Simulation summary

r²SCAN+rVV10 predicts that the reaction Si-Si + H2O → Si-OH + H-Si of one molecule with one Si-Si bond in silicon-rich hydrogenated amorphous silicon nitride (SiN:H) with 13% H (modelled as Si52N56H16) (at one 2.37 Å bond picked for a low product, with the attacked Si bonded to 3 N and 1 Si, and the leaving Si to 3 N and 1 Si at angles of 98°, 98° and 117° to the bond) (remark: this method missed its lab check on reaction energies; the glass is a bond-switching model) has a ΔG of reaction at 25 °C, 1 bar per gas of -2.53 eV, a ΔG of reaction at 400 °C, 1 bar per gas of -1.89 eV and a ΔG of reaction at 900 °C, 1 bar per gas of -1.08 eV.

transition-state theory on optB88-vdW//r²SCAN+rVV10 gives the reaction Mo(PhEt)2 → C16H19Mo* + H* (by C-H scission, on the surface's metal atoms; Mo(PhEt)2 = bis(ethylbenzene)molybdenum) at a full inhibitor layer of 3-hexyne (bound by hexyne → C6H9* + ½ H2; 2.8 per nm²), less one molecule per cell, on clean TiN(100) (A = 1.78 nm², P = 10 Pa) (remark: not checked against measurements; a spectator ligand has slipped on or left its metal; a structure isn't fully relaxed; an unconfirmed saddle; assumes that the H is carried off; with estimated vibrations) a log10 of the site-normalised net rate (s⁻¹) at 150 °C, parallel reactions not considered of -4.4, a log10 of the site-normalised net rate (s⁻¹) at 250 °C, parallel reactions not considered of -3.9 and a log10 of the site-normalised net rate (s⁻¹) at 350 °C, parallel reactions not considered of -3.6.

harmonic transition-state theory on r²SCAN+rVV10//rev-vdW-DF2 predicts that the reaction Pt(CH3)3(Cp)* → Pt(CH3)2(Cp)* + CH3* on Si-terminated PtSi(011) (axes b < a < c) (remark: the same calculation in rev-vdW-DF2 missed its lab check on barriers) has a log10 of the forward rate constant in s⁻¹ at 200 °C of 8.1, a log10 of the forward rate constant in s⁻¹ at 300 °C of 8.8, a log10 of the forward rate constant in s⁻¹ at 400 °C of 9.4, a lg(k_rev/s⁻¹) at 300 °C, site-normalised, unit coverages of -19.4 and a common logarithm of the reaction probability per molecule striking the surface from the gas at 300 °C of -0.4.

DFT-r2SCAN predicts that a Zn atom (bonded to 5 O; 2.67 Å from the defect) at interstitial H (charge +1; as a hydroxyl; nearest metals Ga at 2.4 Å, Zn at 2.7 Å, In at 2.7 Å, Ga at 2.8 Å and In at 3.0 Å) in amorphous In-Ga-Zn oxide (In:Ga:Zn = 1:2:1) (remark: such values missed their lab check; a learned potential made the glass; the sign means little, as η is near 1) has a ⁶⁷Zn quadrupolar coupling constant C_Q of 15.0 MHz and an electric-field-gradient (EFG) asymmetry η of 0.90.

ωB97M-V/SMD//B3LYP-D4 gives the aqueous cleavage of the Si-N bond of Si(NH2)3-NHSi(OH)3 (a cluster model of silicon nitride) by water (3 further explicit waters, in pure water, associative path) (remark: this method missed its lab check) an electronic energy ΔE of the third reaction intermediate (adduct) measured from the separated reactants of -61.6 kJ mol⁻¹, an electronic energy change from the separated reactants to the fourth transition state (transfer of hydrogen) of -48.6 kJ mol⁻¹, a ΔE(INT4, adduct) vs. separated reactants of -59.3 kJ mol⁻¹, a relative electronic energy of the Si–N bond-breaking transition state TS5 (separated reactants as zero) of -40.3 kJ mol⁻¹ and an electronic energy of the post-reaction complex with respect to the separated reactants of -134.4 kJ mol⁻¹.

r²SCAN-D4//PBE0-D3(BJ) predicts that the gas-phase reaction TiF2(OH)2 → TiF(OH)2 + F has a bond-breaking enthalpy at 298 K of 585.1 kJ mol⁻¹.

r²SCAN+rVV10 gives monoclinic HfO2 (P21/c) in which yttrium takes 12.5% of the metal sites by successively filling neighboring metal planes normal to the polar phase's c axis and is compensated by vacancies at 3.12% of the oxygen positions (no applied stress or strain, modeled with a Hf28Y4O62 cell) a Bader charge of Y (average) of 2.23 e, a Bader charge of Hf (average) of 2.72 e and a Bader charge of O (average) of -1.37 e.

ωB97X-D3(BJ) predicts that gaseous Ti(NMe2)3 (name: tris(dimethylamido)titanium) has an energy of zero-point vibrations of 6.689 eV.

harmonic transition-state theory on r²SCAN+rVV10//rev-vdW-DF2 gives the reaction Si2H6* → SiH3SiH2* + H* on Si-terminated Mo3Si(110) (remark: the same calculation in rev-vdW-DF2 missed its lab check on barriers; the barrier may be too low, as DFT didn't follow the whole path) a common logarithm of the reaction probability per molecule striking the surface from the gas at 300 °C of 0.0.

rev-vdW-DF2 predicts that RhF6 adsorbed on Rh(111) (remark: this method missed its lab check) has an adsorption energy, with more negative values meaning stronger binding of -4.08 eV and a formation energy referenced to solid Rh and gas-phase HF and H2 of 3.21 eV.

transition-state theory on rev-vdW-DF2//r²SCAN+rVV10 gives the reaction Ru(tmm)(CO)3 → Ru(tmm)(CO)2* + CO (Ru(tmm)(CO)3 = tricarbonyl(trimethylenemethane)ruthenium) at a full inhibitor layer of 3-hexyne (bound by hexyne + H* → C6H11*; 2.7 per nm²) on amorphous MoO3 with an OH density of 4.1 nm⁻², as a model of native Mo oxide (A = 1.46 nm², P = 10 Pa) (remark: not checked against measurements; an unconfirmed saddle; one patch of a glass that a learned potential made; with estimated vibrations) an Arrhenius parameter Ea for the rate constant from the adsorbed state at 250 °C of 1.98 eV, a decadic logarithm of the rate coefficient in s⁻¹ for reaction out of the adsorbed state at 250 °C of -5.6, a log10 of the back-reaction rate constant in s⁻¹ at 250 °C of 10.6 and a log10 of the reaction probability at 250 °C of -19.7.

r²SCAN-D4//ωB97X-D3(BJ) gives the gas-phase ion-pair formation e⁻ + SiMe2(SiH3) → SiMe2⁺ + SiH3⁻ + e⁻ (remark: not checked against measurements) a thermochemical reaction threshold ΔE(0 K) of 8.67 eV.

RPBE predicts that the jump of one solute Pt atom into a neighboring Ir vacancy in Ir (space group Fm-3m) (2.72 Å jump with fractional vector 0, 0.5, 0.5) (remark: not checked against measurements) has a forward hop barrier of 1.80 eV.

r²SCAN+rVV10 gives a shorted capacitor of wurtzite AlN (0001) between Pt(111) electrodes (8 cation planes thick, fcc Pt strained to fit the film, abrupt single-domain model, at the interface that the polarization points away from) (remark: not checked against measurements; an electrode reconstructed) an interfacial N–Pt contact density (N in the film, Pt in the electrode) of 12.0 per nm², a shortest contact distance between film N and electrode Pt atoms of 2.16 Å, a mean separation of film N and electrode Pt atoms in contact across the interface of 2.17 Å, an interfacial Al–Pt contact density (Al in the film, Pt in the electrode) of 28.0 per nm², a shortest contact distance between film Al and electrode Pt atoms of 2.78 Å and a mean separation of film Al and electrode Pt atoms in contact across the interface of 3.00 Å.

r²SCAN+rVV10 gives initially bare β-Si3N4(10-10), after adsorbing 3.0 Cl per nm² (1.32 nm² cell) (remark: a rebuilt layer, which a real surface needn't reach) a ΔE_vac vs. the unmodified surface (referenced to the potential deep in the slab) of -0.07 eV.

RPA+rSE@PBEsol//r²SCAN+rVV10 predicts that RuO4 adsorbed on monolayer MoS2 (freestanding) (associative (non-dissociative) adsorption at 0.72 nm⁻²) (remark: not checked against measurements) has an Ead (negative values indicate attraction to the surface) of -0.34 eV.

BEEF-vdW on rev-vdW-DF2 geometries predicts that an ordered monolayer of the phosphonic acid C10H6F17O3P (R-PO(OH)2 → RPO3H* + ½ H2, R = 1H,1H,2H,2H-perfluorodecyl) on unmodified tantalum (110) (2-molecule cell, 3.72 molecules/nm²) (remark: not checked against measurements) has a SAM formation energy per molecule vs the unfunctionalized surface and gas-phase precursor (negative if exothermic) of -3.35 eV and a bare-substrate work function of 5.01 eV.

DD-RSH-CAM predicts that a substitutional Br atom (BrGe) in diamond-cubic germanium (space group Fd-3m) (remark: an unsure finite-size correction; not converged with the cell's size; spin-orbit coupling matters here, and is left out; a charge may not be stable; this method missed its lab check) has a (0/-) thermodynamic transition level above the valence band edge of 0.51 eV and a (0/-) thermodynamic transition level below the conduction band edge of 0.20 eV.

harmonic transition-state theory on r²SCAN+rVV10//rev-vdW-DF2 gives HF* → F* + H* on Si-terminated tetragonal WSi2(112) (remark: the same calculation in rev-vdW-DF2 missed its lab check on barriers) a log10 of the forward rate constant in s⁻¹ at 200 °C of 9.6, a log10 of the forward rate constant in s⁻¹ at 300 °C of 9.9, a log10 of the forward rate constant in s⁻¹ at 400 °C of 10.1, a lg(k_rev/s⁻¹) at 300 °C, site-normalised, unit coverages of -9.2 and a common logarithm of the reaction probability per molecule striking the surface from the gas at 300 °C of -1.5.

rev-vdW-DF2//r²SCAN+rVV10 predicts that the reaction MoOCl4 → MoOCl3* + Cl* on disordered RuO2 layer on Ru(0001), with 3.8 OH per nm² (a model of ruthenium's native oxide) (1.57 nm² cell) (remark: not checked against measurements; its electronic state is in doubt; one patch of a glass that a learned potential made) has a reaction energy from the separated reactants to the adsorbed products, with the surface annealed of -1.64 eV.

ωB97X-D3(BJ) predicts that gaseous HNO⁻ (doublet, anion of: nitroxyl) has a N-O internuclear distance of 1.319 Å, a N-H internuclear distance of 1.050 Å and a hydrogen–nitrogen–oxygen angle of 106 °.

transition-state theory on r²SCAN+rVV10 gives the reaction Hf(NMe2)4 → C8H23HfN4* + H* (by C-H scission; Hf(NMe2)4 = tetrakis(dimethylamido)hafnium) at a full inhibitor layer of butyl(dimethylamino)dimethylsilane (bound by SiMe2(nBu)(NMe2) → SiC8H20N* + ½ H2; 2.0 per nm²) on bare W(110) slab (A = 1.48 nm², P = 10 Pa) (remark: not checked against measurements; an unconfirmed saddle; assumes that the H is carried off; the inhibitors move aside, over an unknown barrier; with estimated vibrations) a log10 of the site-normalised net rate (s⁻¹) at 150 °C, parallel reactions not considered of -12.3, a log10 of the site-normalised net rate (s⁻¹) at 250 °C, parallel reactions not considered of -11.3 and a log10 of the site-normalised net rate (s⁻¹) at 350 °C, parallel reactions not considered of -10.5.

ωB97X-D3(BJ) predicts that gaseous AlMe2(vinyl) (name: dimethyl(vinyl)aluminium) has an Al partial atomic charge (Hirshfeld) of 0.58 e, a Hirshfeld charge per methyl ligand of -0.19 e and a Hirshfeld group charge q(CH=CH₂) of -0.19 e.

r²SCAN+rVV10//rev-vdW-DF2 gives the reaction (Cp)* → cyclo[CCHCHCHCH]* + H* on Al/Ni-terminated NiAl(110) precovered with 12.8 Al per nm² (simulation cell of 0.94 nm² in the surface plane) (remark: the same calculation in rev-vdW-DF2 missed its lab check on clean surfaces' barriers; the surface itself rearranges) an activation energy from the adsorbed reactant of 1.72 eV.